Computed values

With optB88-vdW//r2SCAN+rVV10, we obtain for the reaction N-H* + Ru(EtCp)2 → N-Ru(EtCp)* + EtCpH (Ru(EtCp)2 = bis(ethylcyclopentadienyl)ruthenium) on amorphous Si3N4 with 4.3 NH2 and 4.3 NH per nm² (1.16 nm² cell) (remark: r2SCAN+rVV10 missed its lab check on barriers; a higher saddle may lie on the way; a lower path may exist; crowded by its periodic images; its edge-sharing tetrahedra may be unusually reactive; one patch of a glass that a learned potential made; the slab has a lower form) an energy barrier with respect to the adsorbed state of 2.37 eV.
Calculations on the etch step (*O)3SiBr + HCl(g) → (*O)2SiBrCl + *OH (HCl breaking the Si-O back bond) on α-cristobalite SiO₂ cut along the (101) plane and hydroxylated to 4.9 Q³ Si–OH groups per nm² (1.63 nm² surface cell) with RPBE//r2SCAN+rVV10 (remark: r2SCAN+rVV10 missed its lab check on barriers) yield a reaction barrier measured from the adsorbed initial state of 1.83 eV, an ETS (relative to separated reactants) of 1.76 eV and an Ea,rev of 0.39 eV.
Calculations on the reaction Si2H6(g) → Si2H5* + H* (dissociative adsorption) at the two atoms of one dimer (bare Ge and bare Ge) on bare Ge(001)-2×1 surface (2.56 nm² surface cell) with RPBE//r2SCAN+rVV10 (remark: r2SCAN+rVV10 missed its lab check on barriers) yield an activation energy with respect to the adsorbed reactant of 0.33 eV, a TS energy vs. separated reactants of 0.72 eV, an Ea,rev of 1.50 eV and an effective energy barrier (largest climb from any state to any later state on the path) of 0.72 eV.
With rev-vdW-DF2//r2SCAN+rVV10, we obtain for the etch step (*Si)2(*SiCl)Si• + CH2F2(g) → (*Si)2(*SiCl)SiF + CH2F(g) (the dangling bond taking F from CH2F2) on (2×1)-reconstructed Si(100) surface with each dimer atom capped by a single Cl (1.18 nm² surface cell) (remark: r2SCAN+rVV10 missed its lab check on barriers; semilocal DFT tends to lower or remove radicals' barriers) a reaction barrier measured from the adsorbed initial state of 0.57 eV, an ETS (relative to separated reactants) of 0.38 eV, a reverse activation energy relative to the adsorbed products of 0.94 eV and a maximum energy increase from any state to any later state along the reaction path, counting desorption of 0.57 eV.
With PBE0-D3(BJ) on r2SCAN+rVV10 geometries, we obtain for the reaction Al-O + NH3 → Al-NH2 + H-O of one molecule with one Al-O bond in glassy HfAl₂O₅ (for the bond with the lowest-lying transition state identified) (remark: barely checked against measurements; a learned potential made the glass; probably about 0.2 eV too low, to judge by coupled cluster on molecules; the search is unsure in glasses with a metal; includes the molecule's move from another atom, where it may react more easily) a barrier height from the molecule's lowest-energy configuration adjacent to the bond of 0.35 eV.
With RPBE//r2SCAN+rVV10, we obtain for the reaction C2H4(g) → C2H4* (addition to dangling bonds; one C atom bonds to each site) at neighbouring atoms of two dimers in one row (bare Ge and bare Ge) on bare Si(001)-2×1 surface (2.36 nm² surface cell) (remark: r2SCAN+rVV10 missed its lab check on barriers; a state with two lone dangling bonds may have a lower, spin-polarized form) an activation energy with respect to the adsorbed reactant of 0.17 eV, a TS energy vs. separated reactants of 0.11 eV and an Ea,rev of 0.53 eV.
Calculations on the reaction NH2* + H* → NH3(g) (recombinative desorption) at two neighbouring top atoms (Ga-NH2 and Ga-H) on H-precovered GaN(0001), reaction site excepted (H on 3 of every 4 surface atoms, 1.05 nm² slab cell) with rev-vdW-DF2//r2SCAN+rVV10 (remark: r2SCAN+rVV10 missed its lab check on barriers; the surface rearranged as it relaxed) yield a barrier height of 1.44 eV, a reverse activation energy from the adsorbed products of 0.48 eV and an energetic span δE, max(Ej − Ei) with state j after state i, desorption included of 2.64 eV.
Calculations on the etch step *In + *PH + HF(g) + NH3(g) → *In-F + *PH-H + NH3(g) (HF splitting its H-F bond over In and PH, with NH3 as the proton's relay) on InP(100)-(2×2), ending in P dimers with one H each (1.39 nm² cell) with r2SCAN+rVV10 (remark: not checked against measurements) yield a reaction barrier with respect to the adsorbed reactant of 0.74 eV, an ETS relative to the separated reactants of -0.52 eV and a reverse activation energy from the adsorbed products of 0.44 eV.